formula  system  functional  remark  shift in the average binding-energy separation (O 1s minus In 3d) with respect to crystalline In2O3 [eV]  change in mean [BE(O 1s) − BE(Ga 2p)] vs. crystalline β-Ga2O3 [eV]  shift in the average binding-energy separation (O 1s minus Zn 2p) with respect to crystalline ZnO [eV]
amorphous In-Ga-Zn oxide (In:Ga:Zn = 5:1:6)  defect-free, quenched sample 5  r2SCAN ΔSCF  such values missed their lab check; a learned potential made the glass  0.00  -0.54  -0.60
In-Ga-Zn oxide (amorphous, 2:3:1 metal atomic ratio)  non-defective cell, melt-quench realization 8  HSE06 ΔSCF on r2SCAN geometries  such values missed their lab check; a learned potential made the glass  0.19  -0.14  -0.11